Simulation summary

We ran HSE06 ΔSCF on r2SCAN geometries on the F(Te) defect in cubic CdTe (charge +1, atom: Te with 4 Cd at 2.76 to 2.87 Å, 5.4 Å from the defect) (remark: such values missed their lab check, which had only other elements) and found that its Te 3d XPS chemical shift relative to the defect-free host is 0.38 eV.